DFT results

When MgHf3N [R-3m] is calculated with DFT-PBEsol, the atomic volume is 17.3 Å³/atom.
When RhPdCuAl [F-43m, No. 216] is calculated with DFT-HSE06, the density of states within about 0.4 eV of the Fermi energy is 0.206 states/eV per atom.
When a substitutional Mg impurity at the In site in ZrIn6 [Fm-3m, No. 225] (1 in 24) is calculated with DFT-HSE06, the density of states within about 0.4 eV of the Fermi energy is 0.452 states/eV per atom.
We ran DFT-HSE06 on the (0 0 1) surface plane of ScTi3 [Pmmn, No. 59] (15.7 Å film) (remark: doubtful: it includes the strain energy of another functional's geometry) and found that its surface energy per unit area is 1.76 J m-2.
We ran EAM (force field) on the (11-20) surface plane of Co2PdNi [P-6m2, No. 187] (3.8 Å film) and found that its surface energy per unit area is 2.02 J m-2.
We ran vdW-DF on a sheet of In2Sb4Te9 [Cm] (2 layers) (remark: doubtful) and found that its VBM depth below vacuum is 5.05 eV.
We ran DFT (LDA) on the (10-10) surface of Ga2AlAs3 [P31m] (18.0 Å film) and found that its VBM depth below vacuum is 5.19 eV.
We ran DFT-r2SCAN on the (1 1 1) surface plane of Sc2Ni6B [Fm-3m, No. 225] (8.6 Å film) and found that its surface energy per unit area is 1.78 J m-2.